First-principles data

At the r2SCAN ΔSCF level, an O atom (neighbours Ga at 1.85 Å (which has 4 O), Ga at 1.87 Å (5 O), Zn at 2.08 Å (4 O)) in amorphous gallium zinc oxide with an atomic Ga:Zn ratio of 5:1 (defect-free, quenched sample 2) (remark: not checked against measurements; a learned potential made the glass) shows a core-level O 1s binding-energy shift (relative to its element's mean in the defect-free film) of -0.08 eV. According to RPBE ΔSCF on r2SCAN+rVV10 geometries, an O atom (in Cl2MoO2; bonded to Mo, and to Al of the surface) of reacted MoO2Cl2 (split into Cl2MoO (on Al and Ru) and O (on Al and Ru)) on clean RuAl(110) (coverage 1.00 per nm²) (remark: not checked against measurements; other products may be lower) has a core-level O 1s binding-energy shift (relative to O bonded to Mo in gaseous MoO2Cl2, after adding the adsorbate-free surface's work function) of -3.46 eV. According to PBEsol ΔSCF on r2SCAN+rVV10 geometries, an O atom (bonded to H and S) of intact adsorbed MeSO3H on bare Cu(111) (coverage 1.14 per nm²) (remark: not checked against measurements) has a core-level O 1s binding-energy shift (relative to O bonded to H and S in gaseous MeSO3H, after adding the adsorbate-free surface's work function) of -2.21 eV. According to HSE06 ΔSCF on r2SCAN geometries, an O vacancy defect next to a N-on-O substitution (VO–NO) in argutite (GeO2) (charge +1, atom: O with 3 Ge at 1.76 to 1.87 Å, 3.9 Å from the defect) (remark: such values missed their lab check) has a core-level O 1s binding-energy shift (relative to the perfect crystal) of 1.01 eV. According to LAK ΔSCF on r2SCAN geometries, an O atom (neighbours Ga at 1.81 Å (which has 4 O), Zn at 1.97 Å (5 O), In at 2.10 Å (4 O); 3.81 Å from the defect) at interstitial H (charge -1; as H on metal; nearest metals Ga at 1.8 Å, In at 2.0 Å, Zn at 2.3 Å, Ga at 2.9 Å and In at 3.2 Å) in InGaZnO4 in the amorphous phase (remark: not checked against measurements; a learned potential made the glass; usually not the lowest form at this charge; includes a lasting rearrangement of the glass; without the cell's charged background, about 0.2 eV higher per unit of positive charge) has a core-level O 1s binding-energy shift (relative to its element's mean in the defect-free film) of -0.09 eV. According to HSE06 ΔSCF on r2SCAN geometries, the O atom (of those within 4 Å) whose 1s level changes most at an O vacancy holding one H (charge -1; with two electrons trapped on metals) in amorphous In-Ga-Zn oxide (In:Ga:Zn = 2:1:2) (remark: not checked against measurements; a learned potential made the glass; without the cell's charged background, about 0.2 eV higher per unit of positive charge; most sites may ionize in a larger cell; some sites aren't minima in HSE06; some sites include a lasting rearrangement of the glass; most sites are probably less stable than at charge +1) has a core-level O 1s binding-energy shift (relative to its element's mean in the defect-free film, mean over 10 sites) of -0.21 eV, a core-level O 1s binding-energy shift (relative to its element's mean in the defect-free film, lowest of 10 sites) of -0.93 eV and a core-level O 1s binding-energy shift (relative to its element's mean in the defect-free film, highest of 10 sites) of 0.64 eV. At the r2SCAN ΔSCF level, an O atom (of a hydroxyl; neighbours Ga at 1.97 Å (which has 5 O), Zn at 2.04 Å (5 O); H at 0.974 Å; 0.97 Å from the defect) at interstitial H (charge -1; as a hydroxyl; nearest metals Ga at 2.4 Å, Zn at 2.4 Å, Ga at 2.7 Å, Ga at 2.8 Å and Ga at 2.8 Å) in amorphous gallium zinc oxide with an atomic Ga:Zn ratio of 1:1 (remark: a learned potential made the glass; metals trap two of the electrons, and in HSE06 such forms are almost never as stable as charge +1; includes a lasting rearrangement of the glass; without the cell's charged background, about 0.2 eV higher per unit of positive charge) shows a core-level O 1s binding-energy shift (relative to its element's mean in the defect-free film) of 0.68 eV. According to HSE06 ΔSCF on r2SCAN+rVV10 geometries, an O atom (bonded to P and 2 In of the surface) of reacted O3 (split into 3 × O (on In and P)) on clean InP(110) (coverage 0.68 per nm²) (remark: not checked against measurements; other products may be lower) has a core-level O 1s binding-energy shift (relative to O bonded to O in gaseous O3) of -6.13 eV. At the HSE06 ΔSCF on r2SCAN geometries level, a H interstitial next to a Sn-on-Si substitution (H_i–Sn_Si) in quartz (SiO2) [P3_221] (charge -1, atom: O with 1 H at 0.99 Å and 1 Si at 1.58 Å, 1.0 Å from the defect) (remark: such values missed their lab check) shows a core-level O 1s binding-energy shift (relative to the perfect crystal) of -2.02 eV. According to r2SCAN ΔSCF on HSE06 geometries, an O atom (bonded to 3 Al at 1.80 to 1.86 Å; 4.1 Å from the defect's centre; 2.8 Å into the amorphous Al2O3 from the interface) at interstitial H (charge -1; 0.1 Å into the amorphous HfO2 from the interface) in a stack of all-amorphous HfO2-on-Al2O3 stack (remark: atoms' shifts narrowly missed their lab check; one small model of the interface; includes a wider rearrangement of the stack; the band offset between the layers probably has the wrong sign) has a core-level O 1s binding-energy shift (relative to the mean line inside the amorphous HfO2 without the defect) of 0.50 eV. According to HSE06 ΔSCF on r2SCAN+rVV10 geometries, an O atom (in C6H17HfN2O; bonded to H and Hf, and to Hf of the surface) of the adsorbed product of the step O-Hf(NEtMe)3* + H2O → O-Hf(NEtMe)2(OH)* + HNEtMe (earlier: Hf(NEtMe)4 binds at O-H and loses NEtMe as HNEtMe) on hydroxylated monoclinic HfO2(001), with 7.6 bridging OH per nm² (coverage 0.95 per nm²) (remark: not checked against measurements; the product may have lower forms) has a core-level O 1s binding-energy shift (relative to O bonded to 2 H in gaseous H2O) of -2.97 eV. According to HSE06 ΔSCF, an O atom (bonded to 2 Al at 1.81 to 1.85 Å and 1 In at 2.14 Å; 0.7 Å into the amorphous Al2O3 from the interface) in a stack of Al2O3-covered, indium-terminated InP(001) (remark: atoms' shifts narrowly missed their lab check; one small model of the interface) has a core-level O 1s binding-energy shift (relative to the mean line inside the amorphous Al2O3) of -0.39 eV. At the r2SCAN ΔSCF on r2SCAN+rVV10 geometries level, an O atom (in C4H12HfO4; bonded to C and Hf; O-C 1.40 Å, O-Hf 1.92 Å; one of 2 alike) of reacted Hf(OMe)4 (inserted into a surface Ge-Si bond) on Si0.5Ge0.5(100)-(2×1) slab whose dimer atoms each carry one H (coverage 0.82 per nm²) (remark: not checked against measurements; one random arrangement of the alloy; other products may be lower) shows a core-level O 1s binding-energy shift (relative to O bonded to C and Hf in gaseous Hf(OMe)4) of -0.41 eV, an initial-state part of the O 1s shift (relative to O bonded to C and Hf in gaseous Hf(OMe)4) of 0.95 eV and a final-state (screening) part of the O 1s shift (relative to O bonded to C and Hf in gaseous Hf(OMe)4) of -1.36 eV. According to HSE06 ΔSCF, an O atom (bonded to 2 Si at 1.60 Å with an angle of 162°; 3.2 Å from the defect's centre; 2.2 Å into the amorphous SiO2 from the interface) at a Si dangling bond (backed by three Si) with added F (charge 0; 0.1 Å into the Si from the interface) in a stack of structural model 3 of SiO2 on (001)-oriented Si (remark: atoms' shifts narrowly missed their lab check; one small model of the interface) has a core-level O 1s binding-energy shift (relative to the same atom without the defect) of -0.11 eV. According to PBEsol ΔSCF on r2SCAN+rVV10 geometries, an O atom (in C2H4O; bonded to H and C, and to W of the surface) of reacted acetic acid (split into C2H4O (on W) and O (on W)) on bare W(110) surface (coverage 0.88 per nm²) (remark: not checked against measurements; other products may be lower) has a core-level O 1s binding-energy shift (relative to O bonded to H and C in gaseous AcOH, after adding the adsorbate-free surface's work function) of -2.28 eV. According to HSE06 ΔSCF, an O atom (bonded to 1 Ga at 1.86 Å, 2 Zn at 1.95 to 2.30 Å and 1 In at 2.22 Å; 6.7 Å into the amorphous InGaZnO4 from the interface) in a stack of amorphous Al2O3 on amorphous InGaZnO4 (remark: atoms' shifts narrowly missed their lab check; one small model of the interface) has a core-level O 1s binding-energy shift (relative to the mean line inside the amorphous InGaZnO4) of 1.04 eV.